Simulation summary

harmonic transition-state theory on rev-vdW-DF2 predicts that the dissociation of adsorbed TiNF into adsorbed TiF and adsorbed N on the N/Ti-terminated (100) surface of TiN (remark: this method missed its lab check on barriers) has a log10 of the forward rate constant in s⁻¹ (200 °C) of -19.5, a log10 of the forward rate constant in s⁻¹ (300 °C) of -13.9, a log10 of the forward rate constant in s⁻¹ (400 °C) of -10.0 and a log10 of the backward rate constant in s⁻¹ (300 °C, per site at unit coverages) of 10.6.
PBEsol predicts that a 6-atom Mo cluster on the bare TiC(100) surface (putative global minimum, unreacted with the surface) (remark: the same calculation in r2SCAN+rVV10 missed its lab check) has a binding energy per atom against isolated adatoms (positive if bound) of 1.27 eV, an energy to detach one atom as an isolated adatom of 1.97 eV, an energy per atom relative to the bulk metal of 1.41 eV, a binding energy per atom against free atoms (positive if bound) of 5.71 eV and an energy to split into adsorbed clusters of 4 and 2 atoms of 1.75 eV.
ωB97M-V/SMD//B3LYP-D4 with no outer waters predicts that aqueous [TiO(C2H2O3)(OH)2]²⁻ (distorted trigonal bipyramidal, singlet, ligand bound by 1 alcohol O and 1 carboxyl O; ligand, in any protonation state: glycolate) has an intrinsic atomic orbital charge on Ti of 1.37 e, an intrinsic atomic orbital charge on the glycolate ligand of -1.37 e, a mean intrinsic atomic orbital charge per hydroxide ligand of -0.56 e, an intrinsic atomic orbital charge on the oxo ligand of -0.88 e and an intrinsic atomic orbital charge on the most positive H of 0.386 e.
RPBE gives the Al self-interstitial in cubic Al<sub>2</sub>Lu (space group Fd-3m) (remark: not checked against measurements) an effective formation energy (stoichiometric crystal at 300 °C) of 3.75 eV.
CCSD(T)//ωB97X-D3(BJ) gives the gas-phase dissociative electron attachment e⁻ + IrMeF → IrF + CH3⁻ (remark: not checked against measurements; includes a large, rough spin-orbit shift; a ground state's spin is unsure) a thermochemical threshold energy at 0 K of 2.85 eV.
optB88-vdW//rev-vdW-DF2 predicts that the reaction AlHBr* → AlBr* + H* on W(110) (remark: the same calculation in rev-vdW-DF2 missed its lab check) has an activation barrier from the adsorbed reactant of 0.34 eV.
PBEsol ΔSCF on r²SCAN+rVV10 geometries predicts that an Al atom (bonded to 3 Cl, and to N of the surface) of intact adsorbed AlCl3 on amorphous Si<sub>3</sub>N<sub>4</sub> with areal densities of 4.3 × 10¹⁴ NH<sub>2</sub>/cm² and 4.3 × 10¹⁴ NH/cm² (θ = 0.86 nm⁻²) (remark: not checked against measurements; one small patch, and a learned potential made the glass; the surface is metastable, as it has a lower form) has a core-level Al 2p3/2 binding-energy shift (relative to Al bonded to 3 Cl in gaseous AlCl3) of -3.85 eV.
one-shot HSE06 on r²SCAN+rVV10 orbitals and geometries predicts that an isolated slab with 8 metal-atom layers built from bulk P21/c HfO<sub>2</sub> in the (111) orientation (surface loading of 4 H<sub>2</sub>O for every 49 Å² of each face) (remark: not checked against measurements) has an energy relative to the bulk monoclinic (P21/c) phase and free H2O at 0 K of -12.5 meV per cation.
HSE06 gives Sn on Ga's site with added H near the interface of amorphous HfO2 on amorphous InGaZnO4 (2.9 Å into the amorphous InGaZnO4 from interface 1) (remark: one site in one model; not checked against measurements) a binding energy (positive if bound) relative to a free H atom (Fermi level at the VBM of amorphous InGaZnO4) of 5.48 eV, a binding energy (positive if bound) relative to a free H atom (Fermi level at mid-gap of amorphous InGaZnO4) of 4.17 eV and a binding energy (positive if bound) relative to a free H atom (Fermi level at the CBM of amorphous InGaZnO4) of 2.86 eV.
PBE0-D3(BJ)/SMD//B3LYP-D4 with no outer waters gives the aqueous conversion of [Pb(SO4)(H2O)3] (distorted seesaw, singlet, ligand bound by 1 sulfuryl O) to [Pb(SO4)(H2O)2] (trigonal pyramidal, singlet, ligand bound by 1 sulfuryl O) (balanced by liquid water; ligand, in any protonation state: sulfate) (remark: not checked against measurements) a standard Gibbs energy change at 25 °C of -5.8 kJ/mol.
HSE06 ΔSCF on r²SCAN geometries gives an O atom (neighbours Ga at 1.83 Å (which has 4 O), Zn at 1.88 Å (3 O), Zn at 1.90 Å (3 O); 3.28 Å from the defect) at an O vacancy (charge 0; the missing O was bonded to 1 In and 2 Zn; nearest metals In at 1.7 Å, Zn at 1.7 Å, Zn at 2.9 Å, Ga at 3.1 Å and Ga at 3.3 Å) in underdense amorphous InGaZnO<sub>4</sub> of density 5.24 g/cm³ (remark: not checked against measurements; a learned potential made the glass) a core-level O 1s binding-energy shift (relative to its element's mean in the defect-free film) of 0.87 eV.
PBEsol on rescaled r²SCAN geometries predicts that a freestanding 1.13-nm-thick (110)-oriented thin film of cubic CoSi<sub>2</sub> (cobalt disilicide) (space group Fm-3m) (6 atomic planes, ordered array of 5 F adatoms per nm² on the upper surface, at 300 K, current flow in the [001] direction) (remark: not checked against measurements) has a ballistic conductance per width of 5.82 G₀/nm, a ballistic conductance per cross-sectional area of 0.400 ×10¹⁵ S/m², a ratio to the bulk's ballistic conductance per area of 0.496, a ratio to the bulk's conductivity (at the same constant relaxation time) of 0.195 and a ratio to the clean film's ballistic conductance (along the same crystal direction) of 1.05.
PBE0-D3(BJ)//ωB97X-D3(BJ) gives the gas-phase dissociative ionization e⁻ + InCl(OH)2 → In(OH)2 + Cl⁺ + 2 e⁻ (remark: not checked against measurements) a thermochemical threshold energy at 0 K of 16.67 eV.
r2SCAN predicts that interstitial hydrogen in amorphous indium gallium zinc oxide (In:Ga:Zn = 3:2:1) (H bound to a pair of In atoms at distances of 1.78 and 2.17 Å, q = -1, no O closer to H than the one at 2.21 Å) (remark: a learned potential made the glass; this method's wavenumbers just missed their lab check) has a highest harmonic wavenumber of H of 1602 cm-1 and a Bader charge of H of -0.40 e.
r2SCAN predicts that interstitial O in amorphous In-Ga-Zn oxide (In:Ga:Zn = 2:1:2) (at a site where it rests at charge 0 as a peroxide ion, with O bonded to Ga at 1.93 Å, In at 2.32 Å, In at 2.50 Å, and O bonded to Ga at 1.99 Å, Zn at 2.05 Å) (remark: a learned potential made the glass; not checked against measurements, and a related check on crystals missed; one site in one model; includes a lasting rearrangement of the glass) has a transition level above valence band (0/-2) of 0.61 eV.
r2SCAN predicts that an In atom (bonded to 4 O; 3.27 Å from the defect) at interstitial H (charge +1; as a hydroxyl; nearest metals Zn at 2.4 Å, Zn at 2.6 Å, In at 2.7 Å, In at 2.9 Å and Zn at 3.0 Å) in amorphous oxide with a metal composition of In:Ga:Zn = 5:1:6 (remark: such values missed their lab check, which had only other elements; a learned potential made the glass) has a quadrupole coupling C_Q of ¹¹⁵In of -167 MHz and a field-gradient asymmetry η of 0.32.
HSE06 gives Sr-site Ta in cubic strontium titanate (space group Pm-3m) (each chemical potential set to the energy per atom of the pure element) (remark: a hybrid suits this metal reservoir poorly; not checked against measurements) a formation energy with Fermi level in mid gap of -0.78 eV, a most stable charge with Fermi level in mid gap of 3 e and a formation energy with Fermi level at valence band top (charge +3) of -5.78 eV.
PBEsol predicts that cubic CaAu<sub>5</sub> (space group F-43m) (structure optimized with r2SCAN) has a mean Fermi velocity of 7.81 ×10⁵ m/s.
rev-vdW-DF2 gives the band of the Ge-H stretch of GeH bonded to B, Ge and two Si (one mode per cell) at the reacting site after the step BH3(g) + H* → BH2* + H2(g) (at a surface Ge atom next to Ge) on H-passivated Si(001)-2×1 (2.4 nm² per periodic cell) (remark: not checked against measurements; the product may have lower forms) an infrared intensity (per cell, field normal to the surface) of 13 km/mol.
PBE0-D3(BJ)/SMD//B3LYP-D4 with no outer waters predicts that WO<sub>2</sub>(OH)<sub>2</sub>(H<sub>2</sub>O)<sub>2</sub> + C<sub>4</sub>H<sub>6</sub>O<sub>6</sub> = WO(C<sub>4</sub>H<sub>4</sub>O<sub>6</sub>)(OH)<sub>2</sub>(H<sub>2</sub>O) + 2 H<sub>2</sub>O (aqueous) (ligand, in any protonation state: L-tartrate) (remark: not checked against measurements, and ωB97M-V/SMD's mean absolute error on binding constants is 8.1 log units) has a log10 of the equilibrium constant at 25 °C of 5.0.
transition-state theory on r²SCAN+rVV10 predicts that the etch step *RuF3 + *F → RuF4(g) (the Ru is an adatom, and takes F from the terrace) on Ru(0001) with a terrace F coverage of 8.9 nm⁻² (1.01 nm² slab cell) (remark: not checked against measurements; the path was followed in a higher electronic state; the products lie above the transition state) has a log10 of the rate constant of crossing the barrier in s⁻¹ (from the start of the path, 25 °C) of 11.4, a log10 of the rate constant of crossing the barrier in s⁻¹ (from the start of the path, 250 °C) of 11.9 and a log10 of the rate constant of crossing the barrier in s⁻¹ (from the start of the path, 600 °C) of 12.2.
ωB97M-V//PBE0-D3(BJ) gives the gas-phase reaction ReCp(vtms)(CO)2 → ReCp(vtms)(CO) + CO (vtms: vinyltrimethylsilane) (remark: not checked against measurements) a bond dissociation enthalpy at 298 K of 204.3 kJ/mol, a Gibbs energy of reaction at 298 K and 1 bar of 163 kJ/mol, a Gibbs energy of reaction at 500 K and 1 bar of 133 kJ/mol and a Gibbs energy of reaction at 700 K and 1 bar of 103 kJ/mol.
r²SCAN-D4//ωB97X-D3(BJ) gives the gas-phase ion-pair formation e⁻ + PHMe2 → PMe2⁺ + H⁻ + e⁻ (remark: not checked against measurements) a thermochemical threshold energy at 0 K of 10.58 eV.
r2SCAN gives an In atom (neighbours O at 2.06, 2.07, 2.13 and 2.16 Å; H at 1.83 Å; nearest metal Zn at 3.04 Å; 1.83 Å from the defect) at an O vacancy holding two H (charge 0; as two H on metals; the missing O was bonded to 3 In; nearest metals In at 2.0 Å, In at 2.1 Å, In at 2.3 Å, In at 2.8 Å and In at 3.3 Å) in amorphous oxide of In and Zn in the atomic ratio 5:1 (remark: not checked against measurements; a learned potential made the glass; with the core hole its sign may differ) an initial-state In 1s binding-energy shift (relative to its element's mean in the defect-free film) of 0.15 eV and an initial-state In 1s binding-energy shift (relative to the same atom without the defect) of 0.29 eV.
r²SCAN ΔSCF on r²SCAN+rVV10 geometries gives a C atom (in a molecule with no bond to the surface; bonded to H and 2 C; one of 5 alike) of intact adsorbed PhSH on amorphous SiO<sub>2</sub> with 4.1 OH groups/nm² (θ = 0.69 nm⁻²) (remark: not checked against measurements; one small patch, and a learned potential made the glass; the surface is metastable, as it has a lower form) a core-level C 1s binding-energy shift (relative to C bonded to H and 2 C in gaseous PhSH, 1.39 and 1.39 Å from its heavy neighbours) of -0.74 eV, an initial-state part of the C 1s shift (relative to C bonded to H and 2 C in gaseous PhSH, 1.39 and 1.39 Å from its heavy neighbours) of 0.09 eV and a final-state (screening) part of the C 1s shift (relative to C bonded to H and 2 C in gaseous PhSH, 1.39 and 1.39 Å from its heavy neighbours) of -0.83 eV.
PBE0-D3(BJ) predicts that gaseous GeMe3(CF3) has a dipole moment of 3.06 D, a HOMO energy of -8.55 eV, a computed HOMO-LUMO gap of 8.19 eV, a zero-point energy of 325.7 kJ/mol, a standard entropy at 298 K of 436 J/(mol K) and a harmonic wavenumber of the strongest infrared band of 1111 cm-1.
ωB97M-V/SMD//B3LYP-D4 with 12 explicit outer waters gives the acid dissociation [Sn(OH)<sub>2</sub>(H<sub>2</sub>O)] ⇌ [Sn(OH)<sub>3</sub>]⁻ + H⁺ in water (remark: this method missed its lab check; the method's mean absolute error on like measurements is 1.6 log units) a pKa at 25 °C of 7.1 and a standard Gibbs energy of reaction at 25 °C of 40.4 kJ/mol.
PBEsol ΔSCF on r²SCAN geometries gives a Hf atom (bonded to 7 O at 2.06 to 2.27 Å; 5.5 Å into the amorphous HfO2 from the electrode's outer plane) in a stack of amorphous HfO2 between Pt(111) electrodes (remark: atoms' shifts narrowly missed their lab check; one small model of the interface; the stack has a lower, rebuilt form; the oxide's binding energies are probably too high) a difference of the Hf 4f binding energy from that of gaseous HfF4 (the solid's counted from the Fermi level, and the gas's from the vacuum level) of -9.42 eV.
rev-vdW-DF2 gives I_S in free-standing monolayer 2H-MoS<sub>2</sub> (remark: such values missed their lab check) a transition level above valence band (+1/0) of 1.06 eV, a transition level below conduction band (+1/0) of 0.67 eV, a transition level relative to the vacuum level (+1/0) of -5.10 eV, a transition level above valence band (0/-1) of 1.92 eV, a transition level below conduction band (0/-1) of -0.19 eV and a transition level relative to the vacuum level (0/-1) of -4.24 eV.
PBEsol + defect scattering theory gives the B interstitial in cubic Mo (molybdenum) (space group Im-3m) a residual resistivity in the dilute limit of 4.78 μΩ cm per at.%.
r²SCAN+rVV10 gives acetic acid adsorbed on bare α-MoO3(010) (not dissociated, surface concentration 0.77E14 cm-2) an adsorption energy (negative if bound) of -0.56 eV.
r2SCAN gives (10-10) cleavage through a layer of interstitial N in hexagonal AlN (aluminum nitride) (space group P6<sub>3</sub>mc) (wurtzite phase, N areal density 1.62 nm⁻², i.e. 1 per 4 in-plane primitive cells, neutral supercell, interlayer spacing of 1.79 Å at the cut, mixed Al and N termination on each side) a largest atomic magnetic moment (rigidly separated, far apart) of 0.44 μB.